Computed values

DFT-r2SCAN predicts that the (010) surface of CoCu2Al (space group C2/m) (6.7 Å thick layer) has a net moment of 0.38 μB per atom. PBEsol+SOC gives the (110) surface of EuCrO4 (space group I41/amd) (5.2 Å thick layer) a net moment of 1.16 μB per atom. rev-vdW-DF2 gives NiC2N2SeS (space group Cm) a net moment of 0.29 μB per atom. DFT-HSE06 predicts that MnFe2Ga (space group Fm-3m) (remark: not the ground state) has a net moment of 2.04 μB per atom. DFT-HSE06 gives the (11-20) surface of Mn2Rh3Ge (space group P-3m1) (4.2 Å thick layer) a net moment of 1.70 μB per atom. DFT-HSE06 gives a film, in (100) orientation, of Hf2IrCo2 (ca. 10 Å thick, in the ordered crystal's own setting) a net moment of 0.47 μB per atom. HSE12s predicts that a 2D slab of PuOI (space group P4/nmm) (1 layer thick) has a net moment of 1.67 μB per atom. DFT-r2SCAN predicts that the (110) surface of ScZrRuCo (space group P4mm) (6.7 Å thick layer) has a net moment of 0.24 μB per atom.